1. amorphous SiO₂ surface with an F coverage of 4.1 nm⁻², ligand transfer F* + B(CH3)3 → CH3* + BF(CH3)2, which hands CH3 to a top Si atom (originally bonded to 3 O and 1 F), periodic surface cell, 1.45 nm² in area: r2SCAN+rVV10 (remark: one patch of a glass that a learned potential made; the surface is metastable, as it has a lower form) Bader charge on the reacting Si atom in the transition state 3.32 e, Bader charge on the reacting F atom in the transition state -0.87 e, Bader charge on the reacting B atom in the transition state 2.08 e, Bader charge on the reacting C atom in the transition state -0.84 e
2. β-Si3N4(0001) with 6.0 NH2 and 6.0 NH per nm², reaction N-SiH2Cl* + H → N-SiH2* + HCl (ligand's removal by a hydrogen atom; following N-H* + SiH2Cl2 → N-SiH2Cl* + HCl; the grafted Si is bonded to one NH of the surface), 1.50 nm² cell: r2SCAN+rVV10 Bader charge on the reacting Si atom in the transition state 2.52 e, Bader charge on the reacting Cl atom in the transition state -0.47 e, Bader charge on the reacting H atom in the transition state 0.09 e